crystal	space group	system	functional	remark	result
GaAl2PAs2	P3m1	(11-20) surface plane, t_film = 4.0 Å	SCAN	-	ionization energy 5.9 eV
GeSi14C	P3m1	neutral Vac_Si center (site 6 of 14), pure-element reservoirs, 48-atom supercell	LDA	doubtful: it includes the strain energy of another functional's geometry	E_f 3.6 eV
TeMoO6	P4cc	-	r2SCAN	-	conduction-band effective mass 0.39 m0
molybdenum sulfide selenide	C2/m	freestanding sheet, 1-layer-thick film	r²SCAN+D3(BJ)	-	ionization energy 5.8 eV